First-principles data

SiO* dissociation to O* and Si* on the Mo(321) surface; rev-vdW-DF2 (remark: not checked against measurements); surface reaction energy ΔE, each adsorbate in its own cell: -0.45 eV
low-cristobalite SiO2(101) carrying 4.9 single (Q³) SiOH groups per 100 Å², reaction O-SiHCl2* + H → O-SiHCl* + HCl (ligand's removal by a hydrogen atom; following O-H* + SiHCl3 → O-SiHCl2* + HCl; the grafted Si is bonded to one O of the surface), lateral cell size 1.63 nm²; RPBE//r2SCAN+rVV10 (remark: not checked against measurements); E_rxn (non-interacting reactants to non-interacting products): 0.03 eV; reaction energy from isolated reactants to adsorbed products (before desorption): 0.00 eV; ΔE_des (gaseous product): 0.03 eV
Ru(0001) at a terrace loading of 1.0 Cl/nm², etch step *RuCl2 + *Cl → RuCl3(g) (the Ru is an adatom, and takes Cl from the terrace), A = 1.01 nm² per surface cell; RPBE//r2SCAN+rVV10 (remark: not checked against measurements; the open-shell product is less sure); reaction energy to the separated products: 4.11 eV; ΔE_des of the volatile product from its most stable adsorbed configuration located: 3.25 eV
Si0.5Ge0.5(100)-(2×1), with one H on each dimer atom, reaction Si-H* + SiH3Me → Si-SiH2Me* + H2 (SiH3Me = methylsilane), 1.22 nm² cell; r2SCAN+rVV10 (remark: not checked against measurements; one random arrangement of the alloy; other bonds change too); reaction energy to the adsorbed products, relative to the separated reactants: -0.24 eV; reaction energy to the fully separated products, referenced to the separated reactants: -0.20 eV; energy of desorption of the volatile product: 0.04 eV
clean (100) surface of TiN, reaction PhSH → SPh* + H* (by S-H scission, on the surface's metal atoms; PhSH = benzenethiol), slab cell with a surface area of 1.16 nm²; optB88-vdW//r2SCAN+rVV10 (remark: not checked against measurements); reaction energy from the separated reactants to the adsorbed products, with the surface annealed: -1.89 eV
amorphous InGaZnO4 with 6.9 OH per nm², etch step HCl(g) → Cl (held as an anion, near the surface but with no covalent bond to it) + H (on 1 O) (HCl splitting its H-Cl bond, starting over Ga and O), 1.16 nm² cell; ωB97M-V//r2SCAN+rVV10 (remark: not checked against measurements; one patch of a glass that a learned potential made; the surface is metastable, as it has a lower form); reaction energy with the separated reactants as the zero of energy: -1.09 eV
reaction Rh(Me-amd)(CO)2* + O* → Rh(Me-amd)(CO)* + CO2* on Rh(111), Me-amd: N,N'-dimethylacetamidinate; rev-vdW-DF2 (remark: this method puts whole depositions too far uphill); surface reaction energy ΔE, each adsorbate in its own cell: 0.52 eV
phosphosilicate glass with one P to eight Si (modelled as Si32P4O74), reaction P=O + NH3 → P(NH2)-OH of one molecule with one P=O bond, at one 1.45 Å bond picked for a low transition state and for a low product, with the attacked P bonded to 4 O, and the double bond's O to 1 P; PBE0-D3(BJ) on r2SCAN+rVV10 geometries (remark: the same calculation in r2SCAN+rVV10 missed its lab check on reaction energies; the glass is a bond-switching model); ΔEr with respect to the isolated gas molecule and the empty glass host (exothermic if < 0): 0.04 eV
bare GaN(10-10), etch step *NH2 + *NH → *N + NH3(g) (NH3 forming from NH2 and a neighbouring NH; once the site has reacted with 3 HCl), 0.99 nm² cell; RPBE//r2SCAN+rVV10 (remark: not checked against measurements; may include halogens' moves to other cations; other bonds change too; the initial surface may have a lower form); reaction energy (to the separated products, at the best site found): 2.39 eV
dissociation of adsorbed cyclo[CH2CH2CH2CH2CH2CH] into cyclo[CH2CH2CH2CH2CHCH]* and H* on Ir(211); optB88-vdW//rev-vdW-DF2 (remark: not checked against measurements); surface reaction energy ΔE, each adsorbate in its own cell: -0.65 eV
a-HfO2 with a surface OH coverage of 6.7 per nm², reaction Hf(NMe2)4 → HfC8H24N4(H)* (in which the surface's O-H bond parts, with what it took from the surface in brackets; Hf(NMe2)4 = tetrakis(dimethylamido)hafnium) at a full inhibitor layer of butylamine (bound by BuNH2 + OH* → C4H10N* + H2O; 4.2 per nm²), slab cell with a surface area of 1.19 nm²; HSE06-D3(BJ)//r2SCAN+rVV10 (remark: not checked against measurements; a product has no bond to the surface, and might desorb; one patch of a glass that a learned potential made); reaction energy to the adsorbed products, relative to the separated reactants: 0.25 eV
the reaction CH3CH(CH3)N* → CH3C(CH3)N* + H* on Cu(111); r2SCAN+rVV10//rev-vdW-DF2 (remark: not checked against measurements); surface reaction energy ΔE, each adsorbate in its own cell: -0.13 eV
clean (110) facet of W, reaction Hf(NEtMe)4 → C12H31HfN4* + H* (by C-H scission; Hf(NEtMe)4 = tetrakis(ethylmethylamido)hafnium) at a full inhibitor layer of trimethoxy(propyl)silane (bound by Si(nPr)(OMe)3 → SiC5H13O2* + CH2O* + ½ H2; 2.0 per nm²), slab cell with a surface area of 1.48 nm²; rev-vdW-DF2//r2SCAN+rVV10 (remark: not checked against measurements; a product has no bond to the surface, and might desorb; the inhibitors move aside, over an unknown barrier); reaction energy to the adsorbed products, relative to the separated reactants: 0.25 eV
amorphous Si3N4 with 4.3 NH2 and 4.3 NH per nm², carrying the product of RuO4 → RuO4* (with new covalent bonds), reaction RuO2(μ-O)2* + H2 → (RuO2(μ-O)2·H2)* (with its H-H bond parted), 1.16 nm² cell; optB88-vdW//r2SCAN+rVV10 (remark: not checked against measurements; its edge-sharing tetrahedra may be unusually reactive; one patch of a glass that a learned potential made; the precursor's own reaction is doubtful; the slab has a lower form); reaction energy to the adsorbed products, relative to the separated reactants: -1.95 eV
H-passivated Si(100)-2×1 with each dimer atom bonded to one H, reaction Si-H* + Mo(C6H6)2 → Si-Mo(C6H6)(C6H6·H)*, slab cell with a surface area of 1.18 nm²; r2SCAN+rVV10 (remark: not checked against measurements; a structure isn't fully relaxed); reaction energy to the adsorbed products, relative to the separated reactants: -0.33 eV
SiCl2I(a) → SiCl2(a) + I(a) on the Si-terminated (111) face of TiSi2, Strukturbericht C54; RPBE//rev-vdW-DF2 (remark: not checked against measurements); surface reaction energy ΔE, each adsorbate in its own cell: -0.15 eV